* Ti₂NbMoS₈ in C2/m, monoclinic: GFN1-xTB (tight binding) bulk modulus K 28 GPa